DFT results

Crystal  Symmetry  Theory  Result
BaAg4As2 (barium silver arsenide)  R-3m  HSE06 hybrid DFT  density of states within about 0.2 eV of the Fermi energy 0.051 states/eV per atom
intermetallic TiIr2Al  I4/mmm  HSE06 hybrid DFT  density of states within about 0.2 eV of the Fermi energy 0.183 states/eV per atom; average v_F 9.083 10⁵ m/s; Hill-averaged shear modulus G_H 142.7 GPa; VRH-averaged elastic modulus E 361.9 GPa; elastic tensor component C11 415.8 GPa; elastic tensor component C12 194.5 GPa